DFT results

| crystal | space group | theory | remark | ΔEf [eV/atom] | experiment |
|---|---|---|---|---|---|
| barium yttrium oxide BaY2O3 | #12 | PBEsol | - | -2.90 | - |
| Zr2GeC | #166 | vdW-DF3-opt1 | - | -0.87 | - |
| CaHfIrAl intermetallic | #216 | RPA@r2SCAN | - | -0.43 | - |
| sodium neodymium selenide NaNdSe2 | #166 | r²SCAN | - | -2.00 | - |
| cesium beryllium chloride CsBe2Cl5 | #5 | PET-OMat-S (machine-learned potential) | - | -1.80 | - |
| SnSi3CGe3 | Pmm2 | LDA | - | 0.19 | - |
| β-Ta2H | C222 | HSE06 | - | -0.24 | Ta2H (phase not stated): formation enthalpy = -0.113 eV/atom (single crystal, 298 K) |
| Cs2VMnF6 | Fm-3m | HSE06 | - | -3.00 | - |
| Y2ZrAl6 intermetallic | #191 | revTPSS | - | -0.49 | - |
| cadmium mercury sulfide CdHg6S7 | #160 | HSE06 | - | -0.33 | - |
| GaAl3As2PSb | Cm | r²SCAN | - | -0.49 | - |
| MgHfPd2 | Fm-3m | PBEsol | - | -0.70 | - |
| potassium europium bismuth sulfide K3EuBi2S6 | #12 | r²SCAN | - | -1.26 | - |
| ordered InI0.5Br0.5 | #2 | rVV10 | - | -0.68 | - |
| SrNiGeN | P4/nmm | LDA | doubtful: it includes the strain energy of another functional's geometry | -0.73 | - |
| ErCoCu intermetallic | #74 | PBEsol | - | -0.19 | - |
| GaPOSe3 | #1 | PBEsol | - | -0.66 | - |
| sodium silver indium chloride NaAg2InCl6 | #146 | WC | - | -1.05 | - |
| HfSnS2Te2 | P3m1 | r²SCAN | doubtful: it includes the strain energy of another functional's geometry | -0.80 | - |
| ScIrCo4 intermetallic | #216 | SevenNet-l3i5 (machine-learned potential) | - | -0.23 | - |
| Ac4SeS3Te2 | Cm | r²SCAN | - | -2.35 | - |
| titanium tungsten carbide TiW2C2 | #71 | SevenNet-0 (machine-learned potential) | - | -0.46 | - |
| calcium magnesium titanium oxide CaMgTi4O8 | #38 | LDA | doubtful: it includes the strain energy of another functional's geometry | -3.32 | - |
| Pb5SnSe6 | P-3m1 | PBEsol | - | -0.52 | - |
| TaRuIrAl intermetallic | #47 | LAK | - | -0.76 | - |
| cesium lanthanum telluride CsLaTe2 | #166 | optB88-vdW | - | -1.59 | - |
| AlB2-type YB2 | - | PET-OMAD-S (machine-learned potential) | - | -0.63 | - |
| tantalum manganese telluride TaMnTe4 | #10 | r2SCAN+rVV10 | - | -0.39 | - |
| Pd2Cu2InSn intermetallic | #107 | r²SCAN | - | -0.25 | - |
| Pb2MgSn3Se6 | C2/m | rSCAN | doubtful: it includes the strain energy of another functional's geometry | -0.65 | - |
| InBNP | #26 | PBEsol | - | -0.15 | - |
| ordered ZnSe0.75S0.25 | #215 | PBEsol | - | -0.70 | - |